Simulation summary

ordered Sr0.5Ca0.5NdGaO4 [No. 4]
functional: DFT-HSE06
remark: 4f levels left out
calculated least direct gap: 5.55 eV

AsLiS4Zn [No. 82]
functional: r²SCANh
calculated least direct gap: 3.34 eV
calculated band gap with spin-orbit coupling: 3.05 eV
density: 2.93 g/cm³
energy above competing phases: 38 meV/atom

LuNaTe2 [No. 166]
functional: DFT-HSE06
calculated least direct gap: 3.22 eV
calculated band gap with spin-orbit coupling: 1.54 eV

Li2Mn2O7 [No. 15]
functional: DFT-HSE06
calculated least direct gap: 1.75 eV